Calculated properties

Calculations on Sn substituting for Nb in wolframite-type ScNbO4 (P2/c) (1 in 8) with r²SCAN+rVV10 yield a net spin magnetization integrated over the cell of 1 μB and a maximum local spin moment of 0.265 μB. Calculations on monoclinic Ag2TeS3 (Cc) with hybrid DFT (HSE06) yield a calculated lowest direct band-gap energy E_dir of 2.466 eV. With DFT (LDA), we obtain for the neutral Zr self-interstitial (Zr(i)) in tetragonal zirconium niobium nitride (Zr4NbN4) (I4/m) (36-atom cell) a density of states within about 0.4 eV of the Fermi energy of 0.374 states/eV per atom. Calculations on a neutral S vacancy (site 2 of 5) in a sheet of Sn4GeS5Se5 (30-atom cell) with DFT (r2SCAN) yield a thickness t measured between outermost atomic centres of 3.947 angstrom, an average outward displacement of the defect's nearest neighbors of 0.130 angstrom and a maximum change in position of a host atom of 0.888 angstrom. With DFT (PBEsol), we obtain for tetragonal ScZrRuGa intermetallic (P4mm) a ΔHf of -0.6 eV/atom. With HSE12s, we obtain for the (001) surface of monoclinic yttrium tantalum carbide (Y2Ta2C3) (C2/m) (10.9 Å film) a density of states within about 0.2 eV of the Fermi energy of 0.343 states/eV per atom. Calculations on the (101) surface of tetragonal TlAlPo2 (I4/mcm) (8.1 Å film) with DFT (LDA) yield a CBM depth below vacuum of 3.7 eV. Calculations on the neutral N vacancy (Vac(N)) (site 1 of 3) in hexagonal vanadium tungsten nitride (VW5N6) (P-6m2) (48-atom cell, from the pure elements) with MACE-MPA-0 (machine-learned potential) yield a formation enthalpy of 1.3 eV. Calculations on the neutral O vacancy (V(O)) (site 2 of 4) in tetragonal tantalum niobium oxide (TaNbO4) (I41) (24-atom cell) with DFT (LDA) yield a calculated energy gap between occupied and unoccupied states of 0.131 eV. With DFT (PBEsol), we obtain for neutral Ni on the Ge site (Ni(Ge)) in orthorhombic yttrium nickel germanide (YNiGe) (Pnma) (24-atom cell) a density of states within about 0.4 eV of the Fermi energy of 0.628 states/eV per atom. In the lab, ZnSe (zincblende, F-43m) shows an electron mass of 0.14 m_e (300 K). With r²SCAN+D3(BJ), we obtain for rhombohedral zinc selenide (ZnSe) (R-3m) an effective mass of electrons of 0.22 mₑ. Calculations on the (100) surface of Cd4HgS4Te (Imm2) (6.4 Å film) with r²SCAN+rVV10 yield an ionisation energy of 5.3 eV.